We ran HISS on V_O + H near the interface of o-Hf0.5Zr0.5O2(100) on amorphous SiO2 (0.3 Å beyond interface 2, inside orthorhombic Hf0.5Zr0.5O2) (remark: one site in one model; the passivant doesn't stay bonded at the defect; a nearby site is lower; a lower state of another sort isn't counted; includes a wider rearrangement of the stack; its depth differs with its charge; the same calculation in HSE06 missed its lab check) and found that its defect charge transition energy (+3/+1) above the valence band edge of orthorhombic Hf0.5Zr0.5O2 is 3.45 eV.